Mg6PtGa2 [P-62m] | rev-vdW-DF2 (remark: doubtful) | density of states within about 0.2 eV of the Fermi level 0.329 states/eV per atom
Ir3Si2 [P-3m1], Cu substituting for Ir (11-fold site), 1 in 18 | r2SCAN | density of states within about 0.4 eV of the Fermi level 0.218 states/eV per atom